Calculated properties

A complex of an indium vacancy and an interstitial hydrogen atom in CuAu-I ordered InGaAs2 (In and Ga in alternate (001) planes (the real alloy is mostly random), charge -1, Cs symmetry, local vibrational mode: the 3rd highest of 3, a bend or wag of H across its bond to As) was studied in r2SCAN (remark: a nearby empty level may soften the modes too much), where its Δω_harm (H→D at the defect) equals -141.1 1/cm and its harmonic frequency ratio r = ω(H)/ω(D) for deuterium substitution of the defect's hydrogen equals 1.386.